First-principles data

- Ag₅Pt₂, film, in (100) orientation,, ~9 Å thick ({310} of the parent cubic lattice), outermost Ag replaced by Hg: LDA work function 5.3 eV
- Al₄GaIr(0 1 0) [I4₁/amd], 10.5 Å thick film: rev-vdW-DF2 work function 4.7 eV
- AlCoVTi, film, in (110) orientation,, ≈8 Å thick, Al → Zn substitution at the outermost Al sites: PBEsol work function 4.3 eV
- NbRuCo [P63/mmc], (11-20) surface, 8.4 Å film: PBEsol work function 4.7 eV
- Ni₂Co(0 0 1) [Immm], 7.3 Å thick film: PBEsol work function 4.6 eV
- α-Al(0 0 1), 10.0 Å thick film: r2SCAN work function 4.4 eV; vs lab value: work function 4.41 eV (fcc, (001) face)
- MoNbTi(112̄0) [P3m1], 6.7 Å thick film: optB88-vdW work function 4.2 eV
- CaAl4 [I4/mmm], (100) surface, 10.7 Å film: HSE06 work function 3.9 eV
- GaZn₄Ca₅(1 0 1) [P4/mmm], 10.6 Å thick film: r2SCAN work function 3.1 eV
- CoIrTa(101̄0) [P6₃/mmc], 3.7 Å thick film: HISS+SOC work function 4.2 eV
- ZnMo₂Ti₃(1 0 1) [P4/mmm], 12.0 Å thick film: r2SCAN+SOC work function 3.4 eV
- Al₃GaLa(1 0 0) [I4mm], 8.5 Å thick film: BEEF-vdW work function 4.0 eV
- In₂Ni₄Sr(1 0 1) [I4/mcm], 5.5 Å thick film: HSE06 work function 3.2 eV
- Pt2AuZn7 [P3m1], (11-20) surface, 8.5 Å film: vdW-DF3-opt1 work function 4.8 eV
- Sc₂MgB₆, film, in (101̄0) orientation,, ~14 Å thick ({11-20} of the parent hexagonal lattice), outermost Sc replaced by Zr: PBEsol work function 3.9 eV
- Pt₃TeS₂Se₃, As incorporated on the Se sublattice (site 3 of 3) in a sheet, 1/9 substitution: r2SCAN+SOC (remark: doubtful) work function 5.3 eV
- Zn₂Zr₃La₂, film, in (112̄0) orientation,, roughly 8 angstroms thick, using the ordered phase's crystallographic axes, outermost lanthanum atoms replaced by yttrium: PBEsol work function 3.6 eV
- RuGeSi(0 0 1) [P4/nmm], 5.4 Å thick film: r2SCAN+SOC work function 5.0 eV
- RuFeP4 [P2/m], (110) surface, 12.2 Å film: r2SCAN work function 5.0 eV
- Ir₅WV₄(1 1 0) [P4/mmm], 5.8 Å thick film: HSE06 work function 4.9 eV
- Nb5S4 [I4/m], (101) surface, 12.5 Å film: AM05 work function 3.3 eV
- AuCuRb₂Cl₂Br₄(1 0 0) [I4/mmm], 3.7 Å thick film: PBEsol (remark: doubtful) work function 5.1 eV
- BaAu3Ge [I4mm], (100) surface, 7.1 Å film: HSE06 work function 3.5 eV
- Ga₂BaGe₂(1 0 0) [I4/mmm], 13.4 Å thick film: HSE06 work function 3.8 eV